Simulation summary

r2SCAN+rVV10 predicts that a surface Rh atom (bonded to 9 Rh, and to Ga of the adsorbate; level with the adsorbate-free surface's top heavy atom; one of 2 alike) beside reacted GaCl3 (split into ClGa (on Rh) and 2 × Cl (on Rh)) on bare Rh(111) slab (surface coverage 1.01 nm⁻²) (remark: other products may be lower) has a min. Rh-Rh bond distance of 2.62 Å, a longest Rh–Rh bond length of 2.77 Å and a Rh–Ga bond length to the adsorbate of 2.42 Å.